Computed values

According to rev-vdW-DF2, Ir(Co) (site 2 of 2) in cobalt nickel silicide Co4NiSi10 in I4/mmm (25% Ir) has a density of states within about 0.4 eV of the Fermi level of 0.286 states/eV per atom.
At the MACE-MPA-0 (machine-learned potential) level, a neutral Ru-on-Cr antisite in Nb2CrRuN2 in P4mm (24-atom cell, from the pure elements) shows a defect formation energy of 0.56 eV.
At the SevenNet-l3i5 (machine-learned potential) level, v(Mn)^{0} in hafnium manganese antimonide Hf5MnSb2 in C2/c (32-atom cell, from the pure elements) shows a defect formation energy of 2.09 eV.
According to LDA, an isolated sheet of Hf2PtSe4Te2 (remark: doubtful) has an ionization energy of 4.98 eV.
According to r2SCAN, v(Te)^{0} (site 1 of 2) in scandium telluride Sc5Te2 in Cmcm (28-atom cell) has a density of states within about 0.4 eV of the Fermi level of 0.979 states/eV per atom.
According to PBEsol, the strontium scandium copper telluride SrScCuTe3 in P2_1/m has a shear modulus (Hill average) of 21.86 GPa, a Young's modulus (Hill average) of 55.92 GPa, a Poisson's ratio (Hill average) of 0.279, a longitudinal speed of sound in a polycrystal of 3.510 km/s, a transverse speed of sound in a polycrystal of 1.943 km/s and an elastic Debye temperature of 213.1 K.
At the r2SCAN+rVV10 level, Te substituting for S (site 2 of 2) in Cu2B2S3Se in C2 (1 in 12) shows a substitution energy of 1.85 eV.
According to HSE06, NaLiZnTe2 in P3m1 has a volume of 26.5 Å³/atom.
According to r2SCAN, a sheet of CaThI6 in C2/m (1 layer) has an ionization energy of 6.70 eV.
At the SevenNet-0 (machine-learned potential) level, v(Sn)^{0} in Y-Ga-Sn compound Y6GaSn2 in P-62m (27-atom cell, from the pure elements) shows a defect formation energy of 2.57 eV.
At the HSE06 level, the Ba-Sr-In compound Ba3Sr2In4 in P-3m1 shows a computed band gap of 0.00 eV.
According to HSE06, a (010)-oriented surface of ordered In0.5Ga0.5S in P2_1/m (11.0 Å film) has a computed smallest direct gap of 2.238 eV.